First-principles data

- CaMgPtGe$_2$ (space group #119): DFT-HSE06 atomic volume 19.3 Å³/atom
- HfTiCu (space group #107): WC D(E) averaged from about 0.2 eV below to about 0.2 eV above E$_F$ 0.599 states/eV per atom, ⟨v$_F$⟩ 3.316 10⁵ m/s
- MgZnGe2As4 (space group I-4): PET-OMAD-S (machine-learned potential) incompressibility 59 GPa
- Ga$_3$NSbAs (space group #9): PET-OMAD-S (machine-learned potential) polycrystalline shear modulus in the Voigt-Reuss-Hill approximation 45.43 GPa, aggregate Young's modulus Y (VRH) 113.7 GPa, maximum zone-centre phonon frequency ω$_{max}$ of the modelled cell 570.2 cm⁻¹, formation energy referenced to the Imm2 phases of Ga$_3$NAs$_2$ and Ga$_3$NSb$_2$ 13.93 meV atom⁻¹, Poisson's ratio (Hill) 0.252, polycrystalline longitudinal sound velocity 4.819 km s⁻¹
- Sc$_2$S$_3$ (space group #71): DFT-PBEsol atomic volume 20.8 Å³/atom
- KLaHf$_2$O$_6$ (space group #123): DFT-HSE06 calculated min. direct gap 5.229 eV
- AlInGa4P4Sb2 (space group P1): DFT-r2SCAN calculated E$_{gap}$ 1.04 eV
- ordered In$_{0.4}$Al$_{0.6}$N (space group #160), under 15 GPa: DFT-r2SCAN (remark: without LO-TO splitting) highest-frequency Γ mode without LO–TO splitting 922 cm⁻¹